rorisite (CaFCl), (001) in-plane biaxial strain of -1.2% | DFT (r2SCAN) (remark: without LO-TO splitting) | top zone-centre optical mode: 356 cm⁻¹
Co3CuInSb (space group P3m1) | SevenNet-l3i5 (machine-learned potential) (remark: without LO-TO splitting) | top zone-centre optical mode: 216 cm⁻¹
ZrTi3Co2Pb2 (space group Pm) | PET-OMat-S (machine-learned potential) (remark: without LO-TO splitting) | top zone-centre optical mode: 269 cm⁻¹
NaAg3C4N4S4 (space group P1) | PET-OMAD-S (machine-learned potential) (remark: without LO-TO splitting) | top zone-centre optical mode: 2147 cm⁻¹
orthorhombic Hf2ZnO (space group Cmcm) | SevenNet-l3i5 (machine-learned potential) (remark: doubtful: it relaxed to a cell whose proportions differ from the given one's by over 8%; without LO-TO splitting) | top zone-centre optical mode: 487 cm⁻¹
cubic ZrMnCoSn (space group F-43m) | BEEF-vdW (remark: without LO-TO splitting) | top zone-centre optical mode: 230 cm⁻¹
monoclinic ZnPb2S2Se (space group C2) | vdW-DF2 (remark: without LO-TO splitting) | top zone-centre optical mode: 249 cm⁻¹
MoPt2Se5Te (space group P3m1) | r²SCAN+rVV10 (remark: without LO-TO splitting) | top zone-centre optical mode: 256 cm⁻¹
tetragonal Au4Cu3 (space group I4/mmm) | EAM (force field) (remark: doubtful: it relaxed to a cell whose proportions differ from the given one's by over 8%; without LO-TO splitting) | top zone-centre optical mode: 206 cm⁻¹
cubic KPtF3 (space group Pm-3m) | DFT-PBEsol (remark: without LO-TO splitting) | top zone-centre optical mode: 456 cm⁻¹
rhombohedral Au2Cu3 (space group R-3m) | SevenNet-l3i5 (machine-learned potential) (remark: without LO-TO splitting) | top zone-centre optical mode: 237 cm⁻¹
HgGa2S2Se2 (space group P1) | DFT-PBEsol (remark: without LO-TO splitting) | top zone-centre optical mode: 340 cm⁻¹
orthorhombic CaSiOSe2 (space group P2_12_12_1) | SevenNet-0 (machine-learned potential) (remark: without LO-TO splitting) | top zone-centre optical mode: 866 cm⁻¹
monoclinic InZr4SnN4 (space group Cm) | PET-OMAD-S (machine-learned potential) (remark: without LO-TO splitting) | top zone-centre optical mode: 678 cm⁻¹
hexagonal EuPt5 (space group P6/mmm) | PET-OMat-S (machine-learned potential) (remark: without LO-TO splitting) | top zone-centre optical mode: 211 cm⁻¹
orthorhombic Cu4P2O9 (space group Pnma) | DFT (r2SCAN) (remark: without LO-TO splitting) | top zone-centre optical mode: 1215 cm⁻¹